Within transition-state theory on HSE06-D3(BJ)//r2SCAN+rVV10, the reaction O-V(NEtMe)3* → O-VH(NEtMe)2* + MeN=CHMe (β-hydride elimination; following O-H* + V(NEtMe)4 → O-V(NEtMe)3* + HNEtMe; the grafted V is bonded to one O of the surface) on hydroxylated α-cristobalite SiO2(101) with 4.9 single silanols per nm² (1.63 nm² surface cell) (remark: not checked against measurements; the products lie above the transition state) is found to have a common logarithm of the reaction rate constant over the barrier (s⁻¹) at T = 100 °C of -12.5, a common logarithm of the reaction rate constant over the barrier (s⁻¹) at T = 200 °C of -7.2, a common logarithm of the reaction rate constant over the barrier (s⁻¹) at T = 300 °C of -3.8 and a common logarithm of the reaction rate constant over the barrier (s⁻¹) at T = 400 °C of -1.4.